## SrMg2PtIn (space group No. 107), neutral point defect V(Sr), 25-atom cell
vdW-DF2 results
electronic density of states near the Fermi level (within about 0.4 eV): 0.484 states/eV per atom

## Zr2Ta3Ge4 (space group No. 14), point defect Sc(Ta) (14-fold site), 1 in 12
HSE06 hybrid DFT results
electronic density of states near the Fermi level (within about 0.4 eV): 0.245 states/eV per atom